Computed values

## GeSc₂Se₄, freestanding sheet
LDA results
work function Φ: 5.4 eV

## MoReTe4, sheet
GGA-PBE results
work function Φ: 4.4 eV

## molybdenum vanadium sulfide (MoVS₄), freestanding sheet
r²SCAN results
work function Φ: 6.1 eV

## HfTiSe2Te2, sheet, -1% biaxial strain in its plane
GGA-PBEsol results
remark: doubtful
work function Φ: 5.0 eV

## TiPBr, freestanding sheet, -3% uniaxial strain in its plane, at right angles to a shortest lattice vector
GGA-PBEsol results
work function Φ: 5.5 eV

## HfSnS2Se2, sheet, -1.5% biaxial strain in its plane
GGA-PBEsol results
remark: doubtful
work function Φ: 5.9 eV

## SnSeTe, freestanding sheet
GGA-PBEsol results
remark: doubtful
work function Φ: 5.3 eV

## CdO, sheet, +1.2% biaxial strain in its plane
GGA-PBE results
work function Φ: 4.5 eV

## SnW₂S₅Se, freestanding sheet
GGA-PBE results
remark: doubtful
work function Φ: 5.3 eV

## Hf2VSe6, sheet
GGA-PBEsol results
work function Φ: 5.4 eV

## Hf₂Te₃S₃, freestanding sheet
GGA-PBEsol results
remark: doubtful
work function Φ: 4.7 eV

## Sn₃SSe₃Te₂, freestanding sheet
GGA-PBEsol results
remark: doubtful
work function Φ: 5.4 eV

## SnAs2Se2Te2, sheet, on the lattice of SnSb2Se2Te2
LDA results
remark: doubtful
work function Φ: 5.2 eV

## zirconium telluride (ZrTe₅), freestanding sheet, +0.8% biaxial strain in its plane
LDA results
remark: doubtful
work function Φ: 4.7 eV

## NbSnSe₂Te₂, freestanding sheet
MS2 results
remark: doubtful
work function Φ: 5.0 eV

## Bi₂Ga₄Se₆Te₃, freestanding sheet
RPBE results
work function Φ: 5.4 eV

## Sn2Pt2S4Te3Se, sheet, +4.5% uniaxial strain along a shortest lattice vector
GGA-PBEsol results
remark: doubtful
work function Φ: 4.8 eV

## tungsten platinum sulfide (WPtS₄), freestanding sheet
GGA-PBEsol results
remark: doubtful
work function Φ: 4.7 eV

## vanadium selenide (VSe₂), freestanding sheet
GGA-PBE results
work function Φ: 5.0 eV

## SnSSe, freestanding sheet, on the lattice of WSSe
HSE results
remark: doubtful: this k-mesh is coarse for a metal
work function Φ: 5.6 eV

## TiMoS₂Se₂, freestanding sheet
GGA-PBE results
work function Φ: 5.2 eV

## molybdenum zirconium tantalum selenide (MoZrTaSe₆), freestanding sheet
GGA-PBE results
work function Φ: 5.0 eV

## tungsten selenide (WSe₂), freestanding sheet
LDA results
work function Φ: 5.1 eV

## HfTi₂Se₅Te, freestanding sheet
GGA-PBEsol results
remark: doubtful
work function Φ: 5.1 eV